Calculated properties

Task: estimate the LC-ωPBE-D3(BJ)/SMD//B3LYP-D4 result for the rupture of the Si–H bond in SiH(OH)2-H on reaction with F⁻ in aqueous medium (3 further explicit waters, etchant at 1 mol/L, associative path) (remark: this method missed its lab check).
Answer: Gibbs free energy of the reactant complex relative to the separated reactants at 25 °C 21.6 kJ/mol, ΔG‡(TS1) vs. separated reactants (Si–F formation, 25 °C) 51.9 kJ/mol, relative Gibbs energy of intermediate 1 (adduct, 25 °C, separated reactants = 0) 36.0 kJ/mol, Gibbs free energy of TS2 (Si–H bond cleavage) relative to the separated reactants at 25 °C 85.4 kJ/mol, second-intermediate free energy referenced to the free reactants (bond broken, entering group bonded to the centre, 25 °C) 60.9 kJ/mol and Gibbs free energy of the product complex relative to the separated reactants at 25 °C -52.3 kJ/mol

Q: What does ωB97M-V/SMD//B3LYP-D4 give for the cleavage of the Cd–S bond by H3PO4 in water for the Cd(OH)(H2O)2-SH cluster model of CdS (3 further explicit waters, etchant at 1 mol/L, direct path with no adduct) (remark: this method missed its lab check; includes the metal's uptake of water; the metal may hold too few waters)?
A: The Gibbs free energy of the reactant complex relative to the separated reactants at 25 °C is -49.5 kJ/mol, the Gibbs energy of the transition state relative to the separated reactants (2 Cd-O bonds form and Cd-S breaks, 25 °C) is -7.7 kJ/mol and the Gibbs free energy of the product complex relative to the separated reactants at 25 °C is -10.9 kJ/mol.

Q: What does r2SCAN-D4/SMD//B3LYP-D4 give for the aqueous cleavage of the Si-Ge bond of SiH-Ge at a corner of a ten-atom cage cut from silicon and capped with H, as on a (111) face, with Si elsewhere (a cluster model of SiGe) by water (3 further explicit waters, in pure water, associative path) (remark: this method missed its lab check)?
A: The Gibbs free energy of the reactant complex relative to the separated reactants at 25 °C is 18.9 kJ/mol, the Gibbs energy change at 25 °C on going from the separated reactants to transition state 1 (Si-O formation accompanied by 2 H transfers) is 94.0 kJ/mol, the relative Gibbs energy of intermediate 1 (adduct, 25 °C, separated reactants = 0) is 89.4 kJ/mol, the second-intermediate free energy referenced to the free reactants (bond broken, entering group bonded to the centre, 25 °C) is 98.5 kJ/mol, the Gibbs free energy of TS3 (2 H transfers) relative to the separated reactants at 25 °C is 94.8 kJ/mol and the Gibbs free energy of the product complex relative to the separated reactants at 25 °C is -1.9 kJ/mol.

Q: What does LC-ωPBE-D3(BJ)/SMD//B3LYP-D4 give for the aqueous oxidation of the Si-Si bond of Si(OH)3-SiH2BH3⁻ (a cluster model of boron-doped silicon) by HO2⁻ (3 further explicit waters, etchant at 1 mol/L, multistep oxidation) (remark: this method missed its lab check; continuum solvation is poor at so high a charge)?
A: The Gibbs free energy of the reactant complex relative to the separated reactants at 25 °C is 9.4 kJ/mol, the ΔG‡(TS1) vs. separated reactants (Si–O formation, 25 °C) is 60.3 kJ/mol, the free energy of the adduct intermediate relative to the isolated reactants at 25 °C is 35.4 kJ/mol, the Gibbs free energy of TS2 (Si–O formation, Si–Si and O–O cleavage, H transfer) relative to the separated reactants at 25 °C is 77.0 kJ/mol and the Gibbs free energy of the product complex relative to the separated reactants at 25 °C is -538.9 kJ/mol.

Task: estimate the PBE0-D3(BJ)/SMD//B3LYP-D4 result for Si-O bond cleavage in Si(OH)2-O of ring Si(OH)2O(SiH2O)4 by H2PO4⁻ in water (SiO2 cluster model) (3 further explicit waters, etchant at 1 mol/L, associative path) (remark: this method missed its lab check).
Answer: Gibbs free energy of the reactant complex relative to the separated reactants at 25 °C 0.5 kJ/mol, ΔG‡(TS1) vs. separated reactants (Si–O formation, 25 °C) 34.2 kJ/mol, free energy of the adduct intermediate relative to the isolated reactants at 25 °C 28.3 kJ/mol, Gibbs energy of the Si–O cleavage/H-transfer transition state TS2 at 25 °C relative to the reactants at infinite separation 49.8 kJ/mol and Gibbs free energy of the product complex relative to the separated reactants at 25 °C -3.4 kJ/mol

Task: estimate the r2SCAN-D4/SMD//B3LYP-D4 result for HF2⁻-mediated Si–N bond breaking in the Si(OH)3-NHSi(NH2)3 cluster model of silicon nitride in water (3 further explicit waters, etchant at 1 mol/L, associative path) (remark: this method missed its lab check).
Answer: Gibbs free energy of the reactant complex relative to the separated reactants at 25 °C -15.8 kJ/mol, ΔG‡(TS1) vs. separated reactants (Si–F formation, 25 °C) 47.1 kJ/mol, free energy of the adduct intermediate relative to the isolated reactants at 25 °C -8.6 kJ/mol and Gibbs free energy of the product complex relative to the separated reactants at 25 °C -42.9 kJ/mol

Task: estimate the ωB97M-V/C-PCM//B3LYP-D4 result for the aqueous cleavage of the In-N bond of In(OH)2(H2O)-NHIn(OH)2(H2O) (a cluster model of InN) by HF (3 further explicit waters, etchant at 1 mol/L, a path on which the metal first binds the new group) (remark: this method missed its lab check; includes the metal's uptake of water; the metal may hold too few waters; forms with a further bridge, which can be much lower, were left out).
Answer: Gibbs free energy of the reactant complex relative to the separated reactants at 25 °C -82.0 kJ/mol, Gibbs energy of the In–N cleavage/H-transfer transition state TS2 at 25 °C relative to the reactants at infinite separation -33.1 kJ/mol and Gibbs free energy of the product complex relative to the separated reactants at 25 °C -106.9 kJ/mol

Task: estimate the LC-ωPBE-D3(BJ)/SMD//B3LYP-D4 result for aqueous-phase Si–H bond rupture in the hydrogen-rich nitride or polysilazane model SiH2(NH2)–H induced by OH⁻ (3 further explicit waters, etchant at 1 mol/L, associative path) (remark: this method missed its lab check).
Answer: Gibbs free energy of the reactant complex relative to the separated reactants at 25 °C 32.9 kJ/mol, ΔG‡(TS1) vs. separated reactants (Si–O formation, 25 °C) 49.2 kJ/mol, relative Gibbs energy of intermediate 1 (adduct, 25 °C, separated reactants = 0) 26.1 kJ/mol, free energy of the hydrogen-transfer transition state TS2 with respect to the isolated reactants at 25 °C 42.0 kJ/mol, Gibbs free energy of the second intermediate (adduct) relative to the separated reactants at 25 °C 13.7 kJ/mol and free energy of the Si–O bond-forming transition state TS3 relative to the isolated reactants at 25 °C 45.7 kJ/mol

Q: What does LC-ωPBE-D3(BJ)/SMD//B3LYP-D4 give for the cleavage of the Si–H bond in Si(SiH3)F2-H (Si cluster model) by aqueous NH2O⁻ (3 further explicit waters, etchant at 1 mol/L, associative path) (remark: this method missed its lab check)?
A: The Gibbs free energy of the reactant complex relative to the separated reactants at 25 °C is 27.7 kJ/mol, the relative Gibbs energy of intermediate 1 (adduct, 25 °C, separated reactants = 0) is -59.2 kJ/mol, the free energy of the second transition state (Si–O bond formation and hydrogen transfer) with respect to the isolated reactants at 25 °C is -14.8 kJ/mol, the Gibbs free energy of the second intermediate (adduct) relative to the separated reactants at 25 °C is -34.8 kJ/mol, the Gibbs energy of the third transition state relative to the separated reactants, Si-H breaks and H transfer, 25 °C is -8.9 kJ/mol and the Gibbs free energy of the product complex relative to the separated reactants at 25 °C is -137.9 kJ/mol.

Task: estimate the ωB97M-V/SMD//B3LYP-D4 result for Si–N bond cleavage in Si(CH3)3-NHSiH3 (SiCN cluster model) by HF with HCl in aqueous solution (3 further explicit waters, etchant at 1 mol/L, its parts already together, direct path with no adduct) (remark: this method missed its lab check).
Answer: Gibbs free energy of the reactant complex relative to the separated reactants at 25 °C -17.2 kJ/mol, free energy of activation for Si–F bond formation with Si–N bond cleavage and 2 hydrogen transfers at 25 °C, measured from the isolated reactants 17.2 kJ/mol and Gibbs free energy of the product complex relative to the separated reactants at 25 °C -65.6 kJ/mol

Task: estimate the ωB97M-V/C-PCM//B3LYP-D4 result for Si-N bond breaking in silicon nitride (modeled by the cluster Si(NH2)(OH)2-NH2) by an aqueous F⁻/NH4⁺ etchant (3 further explicit waters, etchant at 1 mol/L, its parts already together, associative path) (remark: this method missed its lab check).
Answer: Gibbs free energy of the reactant complex relative to the separated reactants at 25 °C 24.9 kJ/mol, ΔG‡(TS1) vs. separated reactants (Si–F formation, 25 °C) 47.2 kJ/mol, relative Gibbs energy of intermediate 1 (adduct, 25 °C, separated reactants = 0) 29.5 kJ/mol, Gibbs free energy of the second intermediate (adduct) relative to the separated reactants at 25 °C -20.5 kJ/mol, G_rel of the 3rd TS (Si-N bond-breaking step, T = 25 °C, zero at isolated reactants) -1.9 kJ/mol and Gibbs free energy of the product complex relative to the separated reactants at 25 °C -57.6 kJ/mol

Task: estimate the ωB97M-V/SMD//B3LYP-D4 result for the aqueous reaction Ti(OSiH3)2(OH)-OSiH3 + F⁻ (Ti–O cleavage, Ti silicate cluster model) (3 further explicit waters, etchant at 1 mol/L, a path on which the metal first binds the new group) (remark: this method missed its lab check; includes the metal's uptake of water; the metal may hold too few waters; forms with a further bridge, which can be much lower, were left out).
Answer: Gibbs free energy of the reactant complex relative to the separated reactants at 25 °C 19.9 kJ/mol, ΔG‡(TS1) vs. separated reactants (Ti–F formation, 25 °C) 25.3 kJ/mol, ΔG of the first intermediate (bond unbroken, new non-aqua ligand on the metal) vs. separated reactants at 25 °C -10.4 kJ/mol, free energy of the hydrogen-transfer transition state TS2 with respect to the isolated reactants at 25 °C 30.9 kJ/mol, ΔG(separated reactants → Int2) at 25 °C, with the bond still intact and a new ligand other than water on the metal 16.3 kJ/mol and Gibbs free energy of the product complex relative to the separated reactants at 25 °C 11.2 kJ/mol

Q: What does LC-ωPBE-D3(BJ)/SMD//B3LYP-D4 give for the Si-Si bond of the SiGe cluster model Si(OH)3-Si(SiH3)(GeH3)2 undergoing oxidation by HO2⁻ in aqueous solution (3 further explicit waters, etchant at 1 mol/L, multistep oxidation) (remark: this method missed its lab check)?
A: The Gibbs free energy of the reactant complex relative to the separated reactants at 25 °C is -17.3 kJ/mol, the G(TS1) − G(separated reactants) for Si–O bond formation with H transfer at 25 °C is 23.6 kJ/mol, the free energy of the adduct intermediate relative to the isolated reactants at 25 °C is 1.6 kJ/mol, the Gibbs free energy of TS2 (Si–O formation, Si–Si and O–O cleavage, H transfer) relative to the separated reactants at 25 °C is 43.3 kJ/mol and the Gibbs free energy of the product complex relative to the separated reactants at 25 °C is -514.9 kJ/mol.

Task: estimate the ωB97M-V/SMD//B3LYP-D4 result for Si-C bond rupture in the SiF3-C2H5 model cluster by HF2⁻(aq), representing a pristine or plasma-processed low-k film (3 further explicit waters, etchant at 1 mol/L, associative path) (remark: this method missed its lab check).
Answer: Gibbs free energy of the reactant complex relative to the separated reactants at 25 °C 25.6 kJ/mol, ΔG‡(TS1) vs. separated reactants (Si–F formation, 25 °C) 31.3 kJ/mol, relative Gibbs energy of intermediate 1 (adduct, 25 °C, separated reactants = 0) 5.5 kJ/mol, free energy of the second transition state (Si–F bond formation and hydrogen transfer) with respect to the isolated reactants at 25 °C 35.9 kJ/mol, Gibbs free energy of the second intermediate (adduct) relative to the separated reactants at 25 °C 34.7 kJ/mol and ΔG_TS3 (relative to separated reactants, Si-C breaking, H transfer, T = 25 °C) 110.0 kJ/mol

Task: estimate the ωB97M-V/SMD//B3LYP-D4 result for the aqueous cleavage of the Si-O bond of Si(OH)2F-OSiH3 (a cluster model of SiO2) by OH⁻ (6 further explicit waters, etchant at 1 mol/L, associative path) (remark: this method missed its lab check).
Answer: Gibbs free energy of the reactant complex relative to the separated reactants at 25 °C -33.6 kJ/mol, ΔG‡(TS1) vs. separated reactants (Si–O formation, 25 °C) 12.2 kJ/mol, relative Gibbs energy of intermediate 1 (adduct, 25 °C, separated reactants = 0) 11.3 kJ/mol, Gibbs free energy of the second intermediate (adduct) relative to the separated reactants at 25 °C 25.2 kJ/mol, Gibbs free energy change for forming the third intermediate (adduct) from the isolated reactants at 25 °C -33.4 kJ/mol and G_rel of the 4th TS (Si–O bond-breaking step, 25 °C, separated reactants as reference) 5.9 kJ/mol

Q: What does r2SCAN-D4/SMD//B3LYP-D4 give for the cleavage of the Si–O bond by H3PO4 in water for the SiF3-OSi(OH)3 cluster model of SiO2 (6 further explicit waters, etchant at 1 mol/L, associative path) (remark: this method missed its lab check)?
A: The Gibbs free energy of the reactant complex relative to the separated reactants at 25 °C is 13.3 kJ/mol, the relative Gibbs energy of intermediate 1 (adduct, 25 °C, separated reactants = 0) is 3.5 kJ/mol, the G(TS2) − ΣG(isolated reactants) for the Si–O bond-forming step at 25 °C is 22.0 kJ/mol, the Gibbs free energy of the second intermediate (adduct) relative to the separated reactants at 25 °C is 2.3 kJ/mol, the ΔG(separated reactants → H-transfer TS3) at 25 °C is 17.0 kJ/mol and the Gibbs free energy change for forming the third intermediate (adduct) from the isolated reactants at 25 °C is 12.4 kJ/mol.

Q: What does ωB97M-V/C-PCM//B3LYP-D4 give for the cleavage of the Mo–O bond by HCl in water for the MoO2(OH)-OMoO2OH cluster model of MoO3 (3 further explicit waters, etchant at 1 mol/L, its parts already together, a path on which the metal first binds the new group) (remark: this method missed its lab check; includes the metal's uptake of water; the metal may hold too few waters; forms with a further bridge, which can be much lower, were left out)?
A: The Gibbs free energy of the reactant complex relative to the separated reactants at 25 °C is -13.8 kJ/mol, the ΔG‡(TS1) vs. separated reactants (Mo–Cl formation, 25 °C) is -14.0 kJ/mol, the ΔG of the intermediate vs. separated reactants (bond intact, new ligand other than H2O on the metal, 25 °C) is -41.4 kJ/mol, the Gibbs energy of the Mo–O cleavage/H-transfer transition state TS2 at 25 °C relative to the reactants at infinite separation is -10.8 kJ/mol and the Gibbs free energy of the product complex relative to the separated reactants at 25 °C is -21.1 kJ/mol.

Task: estimate the r2SCAN-D4/SMD//B3LYP-D4 result for the aqueous cleavage of the Si-H bond of SiH2(NH2)-H (a cluster model of hydrogen-rich nitride or polysilazane) by HF (3 further explicit waters, etchant at 1 mol/L, associative path) (remark: this method missed its lab check).
Answer: Gibbs free energy of the reactant complex relative to the separated reactants at 25 °C 6.4 kJ/mol, ΔG‡(TS1) vs. separated reactants (Si–F formation, 25 °C) 21.5 kJ/mol, relative Gibbs energy of intermediate 1 (adduct, 25 °C, separated reactants = 0) -45.6 kJ/mol, G(TS2) − ΣG(isolated reactants) for the Si–O bond-forming step at 25 °C 1.3 kJ/mol, Gibbs free energy of the second intermediate (adduct) relative to the separated reactants at 25 °C -4.2 kJ/mol and Gibbs energy of the third transition state relative to the separated reactants (Si-H breaks and 3 H transfers, 25 °C) 33.1 kJ/mol

Task: estimate the LC-ωPBE-D3(BJ)/SMD//B3LYP-D4 result for H3O⁺-assisted Si–O bond cleavage by HF in the low-k organosilicate cluster model Si(OSiH3)2(CH3)-OSiH3 in aqueous solution (3 further explicit waters, etchant at 1 mol/L, its parts already together, associative path) (remark: this method missed its lab check).
Answer: Gibbs free energy of the reactant complex relative to the separated reactants at 25 °C 31.3 kJ/mol, Gibbs energy change at 25 °C on going from the separated reactants to transition state 1 (Si-F formation accompanied by 2 H transfers) 89.2 kJ/mol, relative Gibbs energy of intermediate 1 (adduct, 25 °C, separated reactants = 0) 87.4 kJ/mol, Gibbs free energy of the second intermediate (adduct) relative to the separated reactants at 25 °C 62.4 kJ/mol and Gibbs free energy of the product complex relative to the separated reactants at 25 °C 26.8 kJ/mol

Task: estimate the LC-ωPBE-D3(BJ)/SMD//B3LYP-D4 result for F⁻-induced Si-Ge bond rupture with NH4⁺ present in the Si(OH)3-GeH3 cluster model of SiGe in aqueous media (3 further explicit waters, etchant at 1 mol/L, its parts already together, associative path) (remark: this method missed its lab check).
Answer: Gibbs free energy of the reactant complex relative to the separated reactants at 25 °C 18.8 kJ/mol, ΔG‡(TS1) vs. separated reactants (Si–F formation, 25 °C) 34.6 kJ/mol, relative Gibbs energy of intermediate 1 (adduct, 25 °C, separated reactants = 0) 28.5 kJ/mol, Gibbs free energy of TS2 (Si–Ge bond cleavage) relative to the separated reactants at 25 °C 54.9 kJ/mol, second-intermediate free energy referenced to the free reactants (bond broken, entering group bonded to the centre, 25 °C) 32.0 kJ/mol and ΔG(separated reactants → H-transfer TS3) at 25 °C 35.2 kJ/mol

Task: estimate the ωB97M-V/C-PCM//B3LYP-D4 result for H3PO4-mediated Si–N bond breaking with H3O⁺ participation in the Si(NH2)2(OH)-N(SiH3)2 cluster model of SiN_x in aqueous media (3 further explicit waters, etchant at 1 mol/L, its parts already together, associative path) (remark: this method missed its lab check).
Answer: Gibbs free energy of the reactant complex relative to the separated reactants at 25 °C -7.1 kJ/mol, relative Gibbs energy of intermediate 1 (adduct, 25 °C, separated reactants = 0) -27.7 kJ/mol, free energy of the hydrogen-transfer transition state TS2 with respect to the isolated reactants at 25 °C -20.8 kJ/mol, Gibbs free energy of the second intermediate (adduct) relative to the separated reactants at 25 °C -64.9 kJ/mol, relative Gibbs energy of TS3 at 25 °C (Si-O bond formation and H transfer, separated reactants = 0) -22.1 kJ/mol and Gibbs free energy change for forming the third intermediate (adduct) from the isolated reactants at 25 °C -59.8 kJ/mol

Q: What does ωB97M-V/C-PCM//B3LYP-D4 give for the aqueous cleavage of the Si-O bond of Si(OSiH3)(OH)2-OH (a cluster model of SiO2) by HF with H3PO4 (3 further explicit waters, etchant at 1 mol/L, its parts already together, associative path) (remark: this method missed its lab check)?
A: The Gibbs free energy of the reactant complex relative to the separated reactants at 25 °C is 32.5 kJ/mol, the G(TS1) − G(separated reactants) for Si–F bond formation with H transfer at 25 °C is 64.7 kJ/mol, the relative Gibbs energy of intermediate 1 (adduct, 25 °C, separated reactants = 0) is 40.6 kJ/mol, the free energy of the hydrogen-transfer transition state TS2 with respect to the isolated reactants at 25 °C is 44.9 kJ/mol, the Gibbs free energy of the second intermediate (adduct) relative to the separated reactants at 25 °C is 43.8 kJ/mol and the G_rel of the 3rd TS (Si-O bond-breaking step, T = 25 °C, zero at isolated reactants) is 55.1 kJ/mol.

Q: What does PBE0-D3(BJ)/SMD//B3LYP-D4 give for the aqueous cleavage of the Al-N bond of Al(OH)2(H2O)-NHAl(OH)2(H2O) (a cluster model of AlN) by HBr (3 further explicit waters, etchant at 1 mol/L, its parts already together, a path on which the metal first binds the new group) (remark: this method missed its lab check; includes the metal's uptake of water; the metal may hold too few waters; forms with a further bridge, which can be much lower, were left out)?
A: The Gibbs free energy of the reactant complex relative to the separated reactants at 25 °C is -37.5 kJ/mol, the ΔG‡(TS1) vs. separated reactants (Al–Br formation, 25 °C) is -5.8 kJ/mol, the ΔG of the intermediate vs. separated reactants (bond intact, new ligand other than H2O on the metal, 25 °C) is -11.1 kJ/mol, the Gibbs free energy of TS2 (Al–N bond cleavage) relative to the separated reactants at 25 °C is 38.2 kJ/mol and the Gibbs free energy of the product complex relative to the separated reactants at 25 °C is -54.2 kJ/mol.

Q: What does ωB97M-V/SMD//B3LYP-D4 give for Ge–Ge bond oxidation in Ge(OH)F2-GeH3 (a germanium cluster model) by H2O2 in aqueous solution (3 further explicit waters, etchant at 1 mol/L, multistep oxidation) (remark: this method missed its lab check)?
A: The Gibbs free energy of the reactant complex relative to the separated reactants at 25 °C is 28.3 kJ/mol, the TS1 free energy relative to the separate reactants at 25 °C (Ge-O forms, Ge-Ge breaks, 2 H transfers) is 69.2 kJ/mol, the Gibbs energy of the first intermediate relative to the separated reactants (with the bond broken and nothing in its place, 25 °C) is 35.3 kJ/mol, the ΔG(separated reactants → intermediate 2) at 25 °C (bond cleavage with no replacement) is 24.7 kJ/mol, the Gibbs energy of the third transition state relative to the separated reactants (Ge-O forms, O-O breaks and 3 H transfers, 25 °C) is 111.1 kJ/mol and the Gibbs free energy of the product complex relative to the separated reactants at 25 °C is -343.4 kJ/mol.